{"formula": "vertical MoO3/HfNBr heterostructure of monolayers", "xc": "r²SCAN+rVV10 with HSE06 band edges", "remark": "unreliable, as it has next to no gap", "CBM of MoO3 relative to HfNBr [eV]": -2.10}
{"formula": "zinc-blende AlSb(100)/loellingite FeAs2(101) stack", "xc": "r²SCAN+rVV10 with HSE06 band edges", "VBM of AlSb relative to FeAs2 [eV]": 0.265, "CBM of AlSb relative to FeAs2 [eV]": 0.496}
{"formula": "ZrSi2-type HfGe2(010)/cubic CdF2(111) interface, lattice match 3", "xc": "r²SCAN+rVV10", "remark": "this method failed a lab check: work of separation", "work per unit area to separate the interface into two free surfaces [J/m2]": 1.60}
{"formula": "In0.75Ga0.25As/AlAs on In0.3Ga0.7As(001)", "xc": "HSE06 + SOC", "CBM of AlAs relative to In0.75Ga0.25As [eV]": 0.719, "VBM of In0.75Ga0.25As relative to AlAs [eV]": 0.621, "calculated bandgap of In0.75Ga0.25As [eV]": 0.467, "calculated bandgap of AlAs [eV]": 1.81}